First-principles data

At the r2SCAN on r2SCAN+rVV10 geometries level, the reaction W-O + NH3 → W-NH2 + H-O of one molecule with one W-O bond in WO$_{3}$ in the amorphous state (lowest identified by screening such bonds) (remark: barely checked against measurements; a learned potential made the glass; its cells are open ones, with large voids; probably about 0.2 eV too low, to judge by coupled cluster on molecules; the search is unsure in glasses with a metal) shows an E$_{TS}$ (vs. free gas + empty glass) of -0.48 eV.

At the HSE06-D3(BJ)//r2SCAN+rVV10 level, the reaction O-H* + InMe3 → O-InMe2* + CH4 (first ligand exchange) on dried amorphous SiO2, with strained, exposed Si and 1.4 free OH per nm² (1.45 nm² cell) (remark: r2SCAN+rVV10 missed its lab check on barriers; one patch of a glass that a learned potential made) shows an energy of the activated complex with the isolated reactants taken as zero of -0.37 eV and a reverse activation energy relative to the adsorbed products of 1.47 eV.

At the r2SCAN+rVV10 level, the reaction C=C + NH3 → C(NH2)-CH of one molecule with one C=C bond in C$_{96}$H$_{54}$ model of a-C:H at 36 at% H (at one 1.35 Å bond picked as typical, with the attacked C bonded to 3 C, and the double bond's other C to 1 H and 2 C at angles of 120° and 124° to the bond) (remark: barely checked against measurements; the glass is a bond-switching model; probably about 0.2 eV too low, to judge by coupled cluster on molecules) shows an E$_{TS}$ (vs. free gas + empty glass) of 3.36 eV and an activation energy E$_{a}$ from the lowest-energy pre-reaction state at the bond of 3.83 eV.

According to r2SCAN on r2SCAN+rVV10 geometries, the reaction Si-Si + HCl → Si-Cl + H-Si of one molecule with one Si-Si bond in silicon-rich amorphous SiN:H containing 13 at.% hydrogen (modeled as Si$_{52}$N$_{56}$H$_{16}$) (one typical bond, r = 2.28 Å, attacked Si with CN_N = 2 and CN_Si = 2, leaving Si with CN_N = 2 and CN_Si = 2, leaving-atom angles to the bond 86°/102°/119°) (remark: barely checked against measurements; the glass is a bond-switching model; other bonds change too; probably about 0.2 eV too low, to judge by coupled cluster on molecules; the highest of 2 saddles; the attacked bond doesn't fully break) has an E$_{TS}$ (vs. free gas + empty glass) of 1.74 eV and an activation energy E$_{a}$ from the lowest-energy pre-reaction state at the bond of 1.14 eV.

At the HSE06-D3(BJ)//r2SCAN+rVV10 with a ωB97M-V cluster correction level, the etch step (*Ge)2(*GeCl)SiCl + Cl(g) → (*Ge)(*GeCl)SiCl2 + *Ge• (Cl• breaking the Si-Ge back bond, from the Si side) on Si0.5Ge0.5(100)-(2×1), with one Cl on each dimer atom (at a site where one Si atom starts bonded to Cl at 2.04, Ge at 2.38, Ge at 2.39, Ge at 2.46 Å, 1.22 nm² cell) (remark: r2SCAN+rVV10 missed its lab check on barriers; one random arrangement of the alloy; semilocal DFT tends to lower or remove radicals' barriers; the saddle may be that of another motion; without the halogen atom's spin-orbit coupling) shows a relative energy of the transition state, with the separated reactants as zero of -0.18 eV.

According to HSE06-D3(BJ)//r2SCAN+rVV10, the etch step (*Ge)GeCl3 + Cl(g) → *Ge• + GeCl4(g) (Cl• breaking the last Ge-Ge back bond; once the site has reacted with 2 HCl) on Ge(111) terminated with one H per outermost Ge atom (lateral cell area of 1.25 nm²) (remark: this method missed its lab check on barriers; a barrierless path may exist; its electronic state is in doubt; semilocal DFT tends to lower or remove radicals' barriers; without the halogen atom's spin-orbit coupling) has a relative energy of the transition state, with the separated reactants as zero of 0.17 eV.

According to r2SCAN+rVV10, the reaction Zr-O + H2 → Zr-H + H-O of one molecule with one Zr-O bond in amorphous Zr2Al2O7 (at one 2.16 Å bond picked as typical, with the attacked Zr bonded to 6 O, and the leaving O to 1 Al and 2 Zr at angles of 117° and 125° to the bond) (remark: barely checked against measurements; a learned potential made the glass; other bonds change too; probably about 0.2 eV too low, to judge by coupled cluster on molecules; the search is unsure in glasses with a metal; the attacked bond doesn't fully break) has an E$_{TS}$ (vs. free gas + empty glass) of 2.44 eV and an activation energy E$_{a}$ from the lowest-energy pre-reaction state at the bond of 1.59 eV.

At the r2SCAN+rVV10 level, the reaction Hf-O + H2 → Hf-H + H-O of one molecule with one Hf-O bond in HfAl$_{2}$O$_{5}$ in the amorphous state (at one representative 2 Å Hf–O bond, attacked Hf coordinated by 7 O, leaving O by 1 Al and 2 Hf at 103° and 121° to that bond) (remark: barely checked against measurements; a learned potential made the glass; probably about 0.2 eV too low, to judge by coupled cluster on molecules; the search is unsure in glasses with a metal; the attacked bond doesn't fully break) shows an E$_{TS}$ (vs. free gas + empty glass) of 2.22 eV.

According to RPBE//r2SCAN+rVV10, the etch step (*N)3Si(NH2) + HF(g) + HF(g) → (*N)3SiF + HF(g) + NH3(g) (HF replacing NH2, with a second HF as the proton's relay) on amorphous Si3N4 with 4.3 NH2 and 4.3 NH per nm² (at the Si that starts bonded to N at 1.72, N at 1.75, N at 1.77 and N at 1.77 Å, whose 1.72 Å bond breaks, 1.16 nm² cell) (remark: r2SCAN+rVV10 missed its lab check on barriers; a higher saddle may lie on the way; its edge-sharing tetrahedra may be unusually reactive; one patch of a glass that a learned potential made; one site of one small amorphous model; the saddle covers only a later part of the step; the surface is metastable, as it has a lower form) has a transition-state energy minus the sum of the isolated reactant energies of 0.04 eV.

According to r2SCAN on r2SCAN+rVV10 geometries, the reaction Ga-O + H2S → Ga-SH + H-O of one molecule with one Ga-O bond in Ga$_{2}$O$_{3}$ in the amorphous state (site selected as typical, Ga–O distance 1.85 Å, first shell of 5 O for the attacked Ga and 2 Ga for the leaving O, Ga–O–Ga = 126°) (remark: barely checked against measurements; a learned potential made the glass; other bonds change too; probably about 0.2 eV too low, to judge by coupled cluster on molecules; the search is unsure in glasses with a metal; the attacked bond doesn't fully break) has an E$_{TS}$ (vs. free gas + empty glass) of 2.37 eV and an activation energy E$_{a}$ from the lowest-energy pre-reaction state at the bond of 0.45 eV.

At the r2SCAN on r2SCAN+rVV10 geometries level, the reaction Si-C + H2S → Si-SH + H-C of one molecule with one Si-C bond in amorphous Si$_{40}$O$_{40}$N$_{18}$C$_{10}$H$_{14}$ cell representing SiOCN with 11 at.% H (lowest identified by screening such bonds) (remark: barely checked against measurements; the glass is a bond-switching model; probably about 0.2 eV too low, to judge by coupled cluster on molecules; includes a lasting rearrangement of the glass) shows an E$_{TS}$ (vs. free gas + empty glass) of 1.52 eV.

At the ωB97M-V//r2SCAN+rVV10 level, the ligand transfer O* + SOF2 → O-SOF* + F*, which hands F to a top In atom (originally bonded to 5 O) on bare bixbyite-type In$_{2}$O$_{3}$(111) (lateral cell area of 1.78 nm²) (remark: not checked against measurements; a higher saddle may lie on the way) shows a relative energy of the transition state, with the separated reactants as zero of 0.01 eV and a reverse activation energy of 0.95 eV.